DFT results

PBEsol predicts that MgGeO3 (space group C2/m) (-1.5% biaxial strain in the (001) plane) has a maximum first-shell Ge–neighbour separation r$_{max}$ of 1.731 Å and an out-of-plane strain ε$_⊥$ for the (001) orientation of 1.352 %. r2SCAN gives Ge2BiSbTe5 (space group Cm) (-2.25% biaxial strain in the (001) plane) a maximum first-shell Ge–neighbour separation r$_{max}$ of 3.381 Å and an out-of-plane strain ε$_⊥$ for the (001) orientation of 1.441 %. PBE predicts that Cu12Sn2SiGe (space group Fmm2) (-1% biaxial strain in the (010) plane) has a maximum first-shell Ge–neighbour separation r$_{max}$ of 2.821 Å and an out-of-plane strain ε$_⊥$ for the (010) orientation of 1.280 %. PBE gives orthorhombic GeNi (space group Pnma) (ε$_{biax}$ = -0.75% in the (001) plane) a maximum first-shell Ge–neighbour separation r$_{max}$ of 2.525 Å and an out-of-plane strain ε$_⊥$ for the (001) orientation of 0.756 %. PBE gives GeO$_4$Sn (space group P2/c) (ε$_{biax}$ = +2% in the (001) plane) a maximum first-shell Ge–neighbour separation r$_{max}$ of 1.990 Å and an out-of-plane strain ε$_⊥$ for the (001) orientation of -1.509 %. PBE predicts that thortveitite-type Ge$_2$In$_2$O$_7$ (space group C2/m) (ε$_{biax}$ = +3.6% in the (010) plane) has a maximum first-shell Ge–neighbour separation r$_{max}$ of 1.793 Å and an out-of-plane strain ε$_⊥$ for the (010) orientation of -4.129 %. PBEsol predicts that GeNi$_4$Si$_3$Ti$_4$ (space group Pm) (under an applied pressure of 16 GPa) has a maximum first-shell Ge–neighbour separation r$_{max}$ of 2.567 Å and a change in cell volume of -7.197 %. PBE gives GeN$_4$Si$_2$ (space group P2$_1$/m) (ε$_{biax}$ = +1.6% in the (001) plane) a maximum first-shell Ge–neighbour separation r$_{max}$ of 1.885 Å and an out-of-plane strain ε$_⊥$ for the (001) orientation of -1.194 %. PBEsol gives GeO$_8$Si$_2$Sn (space group Pmmm) (under uniaxial strain of +0.5% in the [010] direction) a maximum first-shell Ge–neighbour separation r$_{max}$ of 1.977 Å and an avg. transverse strain ε$_T$ of -0.081 %. PBE gives Ge$_3$Sn$_2$Te$_5$ (space group Cm) (ε$_{biax}$ = +1.6% in the (001) plane) a maximum first-shell Ge–neighbour separation r$_{max}$ of 3.424 Å and an out-of-plane strain ε$_⊥$ for the (001) orientation of -2.764 %. PBEsol gives Ge$_3$Si (space group Pmn2$_1$) (under uniaxial strain of +1.5% in the [001] direction) a maximum first-shell Ge–neighbour separation r$_{max}$ of 2.475 Å. r2SCAN predicts that GeSi$_3$Ti$_4$ (space group Fmmm) (under uniaxial strain of +1.2% in the [001] direction) has a maximum first-shell Ge–neighbour separation r$_{max}$ of 2.879 Å and an avg. transverse strain ε$_T$ of -0.335 %. PBEsol gives GeO$_6$Si$_2$ (space group C222) (ε$_{biax}$ = +2.25% in the (001) plane) a maximum first-shell Ge–neighbour separation r$_{max}$ of 1.736 Å and an out-of-plane strain ε$_⊥$ for the (001) orientation of -2.893 %. PBEsol gives GeSi13 (space group Cm) (-1.5% biaxial strain in the (001) plane) a maximum first-shell Ge–neighbour separation r$_{max}$ of 2.389 Å and an out-of-plane strain ε$_⊥$ for the (001) orientation of 1.001 %. rev-vdW-DF2 predicts that Ge$_3$Se$_4$Sn (space group Pm) (under uniaxial strain of -1.2% in the [010] direction) has a maximum first-shell Ge–neighbour separation r$_{max}$ of 2.617 Å and an avg. transverse strain ε$_T$ of 0.500 %. r2SCAN gives HfGe2 (space group Cmcm) (+1% biaxial strain in the (001) plane) a maximum first-shell Ge–neighbour separation r$_{max}$ of 2.885 Å and an out-of-plane strain ε$_⊥$ for the (001) orientation of -0.639 %.